Within GGA-PBEsol, a neutral Nb vacancy (site 2 of 3) in TiNb5Mo6 [Immm] (24-atom cell) is found to have a density of states within about 0.4 eV of the Fermi energy of 0.946 states/eV per atom.

As substituting for C (4-fold site) in GeSi3C3Sn [Amm2] (1 in 12) was studied in r²SCAN+D3(BJ)-ATM, where its density of states within about 0.4 eV of the Fermi energy equals 0.105 states/eV per atom.

cubic Ir7Ga [Fm-3m, cubic] was studied in r²SCAN+SOC, where its ΔH_f equals -0.08 eV/atom.

A neutral B interstitial in Ca3AuAl3Ge2 [P31m] (27-atom cell, from the pure elements) was studied in PET-OMat-S (machine-learned potential), where its defect formation enthalpy ΔH_f equals 1.86 eV.

CaCu5-type YFe5 was studied in r²SCAN, where its density of states within about 0.4 eV of the Fermi energy equals 0.754 states/eV per atom, its spin polarization near E_F equals -61.36 % and its largest atomic spin magnetic moment equals 2.779 μB.

Within GGA-PBEsol, a neutral I-site vacancy in rhombohedral Mo3S3I [R-3, rhombohedral] (28-site supercell, all Δμ = 0 relative to the elemental phases) is found to have a defect formation enthalpy ΔH_f of 3.10 eV.

rhombohedral In5Sn [R32, rhombohedral] was studied in OFR2 (remark: doubtful), where its density of states within about 0.4 eV of the Fermi energy equals 0.538 states/eV per atom.

a hexagonal Zr2V3Ru(10-10) slab [P6_3/mmc, hexagonal] (4.5-Å-thick slab) was studied in r²SCAN, where its avg. NN distance r_NN equals 2.547 Å, its z_max − z_min of the slab's atomic positions equals 2.906 Å and its shortest interatomic distance d_min equals 2.377 Å.

monoclinic Ba4H4Se4I3Br [Cm, monoclinic] was studied in r²SCAN, where its average volume per atom equals 34.7 A^3/atom.

Mn replacing Pt (site 1 of 2) in orthorhombic Pt2Al [Pnma, orthorhombic] (site fraction 1/16) was studied in MACE-MPA-0 (machine-learned potential), where its substitution energy equals 0.35 eV.

Within HSE, a rhombohedral Na2ZrTeO6(11-20) slab [R-3, rhombohedral] (5.5-Å-thick slab) is found to have a calculated E_g of 4.17 eV.

Within r²SCAN, Ca6SbP5 [P31m] is found to have an electron effective mass m* of 0.30 mₑ.